| Compound | System | Functional | q_TS(Ta) of the reacting atom (Bader) [e] | q_TS(F) of the reacting atom (Bader) [e] |
|---|---|---|---|---|
| Ta(110) with 3.3×10¹⁴ cm⁻² F adsorbed on the terrace | etch step *TaO + *F → TaOF(g) (the Ta is an adatom, and takes F from the terrace), A = 1.23 nm² per surface cell | r2SCAN+rVV10 | 0.40 | -0.82 |